First-principles data

underdense amorphous InGaZnO4 of density 5.24 g/cm³, O vacancy (charge +1; the missing O was bonded to 1 In, 1 Ga and 1 Zn; nearest metals Ga at 1.6 Å, Zn at 2.4 Å, In at 3.3 Å, Zn at 3.3 Å and Zn at 3.4 Å) by HSE06 on r2SCAN geometries (remark: not checked against measurements; a learned potential made the glass; this form is never the stable one in HSE06) => standard deviation σ of the entire In, Ga and H hyperfine pattern in ESR 105.4 mT, standard deviation σ of the entire In, Ga and H hyperfine pattern in ESR after removing the nucleus with the largest contribution 7.3 mT, participation ratio (PR) of the spin density as a fraction of a roughly 170-atom cell 0.025